formula	system	functional	remark	result
atomic H coadsorbed with 14.3 preadsorbed Si atoms per nm² on Mo(110)	slab area 1.75 × 10⁻¹⁴ cm² per cell	rev-vdW-DF2	this method missed its lab check on clean surfaces; the surface itself rearranges; the clean surface's cell may differ in width	change in adsorption energy from the clean surface (positive if weaker) 0.27 eV
O solute at the Σ5(210)[001] STGB in bcc W	minimum-energy interstitial configuration, one solute per 0.90 nm²	DFT-r2SCAN	this method missed its lab check	segregation energy from an interstitial site in bulk W (negative if bound) -3.41 eV
an isolated pair of neutral B and Na atoms	lowest electronic state found, head-on collision, by centre-of-mass energy	scalar-relativistic MP2	not checked against measurements	distance of closest approach (at 1000 eV) 0.2343 Å; distance of closest approach (at 3000 eV) 0.1268 Å
pair of neutral B and Br atoms in vacuum	b = 0 trajectory on the lowest electronic state found, as a function of relative translational energy	scalar-relativistic PBE0	not checked against measurements	distance of closest approach (at 1 eV) 1.377 Å; distance of closest approach (at 3 eV) 1.325 Å; distance of closest approach (at 10 eV) 1.205 Å; distance of closest approach (at 30 eV) 1.030 Å; distance of closest approach (at 100 eV) 0.780 Å; distance of closest approach (at 300 eV) 0.551 Å
amorphous InGaZnO4 (cooled at 3 K/ps)	Zn atom (bonded to 3 O; to 4 O without the defect; 1.76 Å from the defect) at an O vacancy (charge 0; the missing O was bonded to 2 In, 1 Ga and 1 Zn; nearest metals Ga at 1.5 Å, Zn at 1.8 Å, In at 2.0 Å, In at 2.5 Å and Zn at 3.3 Å)	LAK on r2SCAN geometries	such values missed their lab check; a learned potential made the glass	quadrupole coupling C_Q of ⁶⁷Zn 21.0 MHz
pair of neutral Ag and I atoms in vacuum	b = 0 trajectory on the lowest electronic state found, as a function of relative translational energy	scalar-relativistic CCSD(T)	not checked against measurements; less sure, as one determinant describes the pair poorly	distance of closest approach (at 300 eV) 0.989 Å
bare β-Si3N4(0001)	reaction Hf(NEtMe)4 → Hf(NEtMe)3* + NEtMe* (dissociative adsorption), 1.50 nm² cell	ωB97M-V//r2SCAN+rVV10	r2SCAN+rVV10 missed its lab check on barriers	activation barrier (from the adsorbed state) 1.10 eV; transition-state energy (relative to the separated reactants) -5.31 eV
SiN(CH₃)₂/RuSi(110) (CsCl-type, Ru/Si-terminated)	-	r2SCAN+rVV10//rev-vdW-DF2	the same calculation in rev-vdW-DF2 missed its lab check	formation energy (against CH4(g), NH3(g), SiH4(g) and H2(g)) 0.54 eV